InGaZnO4 (amorphous, quench rate = 270 K/ps), O atom (bonded to 3 Ga; 2.78 Å from the defect) at an O vacancy holding one H (charge +1; as H on metal; the missing O was bonded to 1 In, 1 Ga and 2 Zn; nearest metals Ga at 1.9 Å, In at 2.2 Å, Zn at 2.3 Å, Zn at 2.5 Å and Zn at 3.6 Å) by HSE06 on r2SCAN geometries (remark: such values missed their lab check; a learned potential made the glass; includes a lasting rearrangement of the glass) => ¹⁷O quadrupolar coupling constant C_Q 5.29 MHz